Simulation summary

Formula; Space group; System; Method; Remark; Result
orthorhombic CsPbBr₃; -; -1.2% biaxial strain in the (001) plane; PBEsol; -; "energy relative to the unstrained cell 1.033 meV/atom; mean in-plane stress, positive in tension -0.370 GPa"
CaIn2AsP; P63mc; -; SevenNet-0 (machine-learned potential); -; elastic constant C44 19.38 GPa
Cu₃Al₅; #6; -2.4% biaxial strain in the (001) plane; EAM (force field); -; volume 13.0 Å³/atom
BiRuO₃; #161; -; WC; -; density of states within about 0.2 eV of the Fermi level 0.638 states/eV per atom
HfPtS4; P2/m; -1% uniaxial strain along [100]; PBE+D3(BJ); -; "energy relative to the unstrained cell 0.300 meV/atom; uniaxial stress, positive in tension -0.396 GPa"
hexagonal Na₃Sb; #194; -; PBEsol; -; "elastic constant C33 48.07 GPa; elastic constant C44 8.62 GPa; Poisson's ratio (Hill average) 0.243; longitudinal speed of sound in a polycrystal 3.701 km/s; transverse speed of sound in a polycrystal 2.157 km/s; elastic Debye temperature 231.9 K"
PdAuGe₂; #31; -; PBE; -; density of states within about 0.2 eV of the Fermi level 0.406 states/eV per atom
InGaNSb; #156; -; PBE; without LO-TO splitting; highest zone-center phonon 511 cm-1